Computed values

r²SCAN+U run on BaNi2Cl6 (space group P-1, No. 2) finished: formation energy = -1.63 eV/atom
r²SCAN run on NaCoAs (space group P4/nmm, No. 129) finished: formation energy = -0.33 eV/atom
r²SCAN+U run on La2CuO4 (space group P21/c, No. 14) finished: formation energy = -2.86 eV/atom
r²SCANh run on Ba2Sr4V3W3O18 (space group R-3) finished: formation energy = -2.90 eV/atom
r²SCAN run on WNF (space group Pbam, No. 55) finished: formation energy = -1.12 eV/atom
r²SCAN run on Ta19Ir18Cu3 (space group P4/nmm, No. 129) finished: formation energy = -0.58 eV/atom
r²SCAN run on TiTa3N6 (space group C2/m, No. 12) finished: formation energy = -1.34 eV/atom
r²SCAN+rVV10 run on Ac2MgAgSbAs2 (space group R3m, No. 160) finished: formation energy = -1.14 eV/atom
r²SCAN run on LiBaSr2Sc2GaAs2O5 (space group I-4m2, No. 119) finished: formation energy = -2.63 eV/atom
r²SCAN+rVV10 run on pre-perovskite PbTiO3 finished: formation energy = -2.58 eV/atom [measured: PbTiO3 (P4mm): formation enthalpy -1195 kJ/mol (298 K)]
r²SCAN+rVV10 run on ScIrTe3 (space group R-3) finished: formation energy = -0.74 eV/atom
r²SCAN run on Ca3RhBi3 (space group C2/m, No. 12) finished: formation energy = -0.75 eV/atom
r²SCAN run on TcAu2Tl5 (space group P21/m, No. 11) finished: formation energy = 0.00 eV/atom
r²SCAN run on Al4GeC2 (space group R-3m, No. 166) finished: formation energy = 0.11 eV/atom
r²SCAN run on Ba2ZrTiO6 (space group Fm-3m, No. 225) finished: formation energy = -3.50 eV/atom
r²SCAN run on LaCoB4 (space group Pbam) finished: formation energy = -0.39 eV/atom
r²SCAN run on LiCa2NiN2 (space group P42/mnm, No. 136) finished: formation energy = -0.76 eV/atom
r²SCAN run on SrLa2NiTe5 (space group P4/nmm, No. 129) finished: formation energy = -1.42 eV/atom
r²SCAN+U run on Na9Fe4Mo5O24(PO4) (space group R3m, No. 160) finished: formation energy = -2.06 eV/atom
r²SCAN+U+rVV10 run on Cu2NiO3 (space group P-1, No. 2) finished: formation energy = -0.93 eV/atom
r²SCAN+U+rVV10 run on BiCo2GaO5 (space group Pca21, No. 29) finished: formation energy = -1.49 eV/atom
r²SCAN run on Bi4O7 (space group P-1, No. 2) finished: formation energy = -1.19 eV/atom
r²SCAN+rVV10 run on bilayer Ruddlesden-Popper Sr3Mo2O7 finished: formation energy = -2.76 eV/atom
r²SCAN run on Mn2Pd2Be (space group Immm, No. 71) finished: formation energy = -0.23 eV/atom
r²SCAN run on Sc6Rh8Ir8Ge7 (space group Fm-3m, No. 225) finished: formation energy = -0.74 eV/atom
r²SCAN+U+rVV10 run on Co2B6O9F3(NO3) (space group R3) finished: formation energy = -2.16 eV/atom
r²SCAN run on BaHf5Sn3 (space group P-6m2, No. 187) finished: formation energy = -0.24 eV/atom
r²SCAN run on Mn3CoRu4 (space group P63/mmc) finished: formation energy = 0.03 eV/atom
r²SCAN+rVV10 run on Sr3As4O12Cl2 (space group R-3) finished: formation energy = -2.12 eV/atom
r²SCAN+rVV10 run on MoCoPd3P5 (space group Pmn21, No. 31) finished: formation energy = -0.39 eV/atom
r²SCAN run on BaSrRuNbO6 (space group P63/mmc, No. 194) finished: formation energy = -2.68 eV/atom
r²SCAN+U+rVV10 run on K4AgCuSiF12 (space group P2/m, No. 10) finished: formation energy = -2.78 eV/atom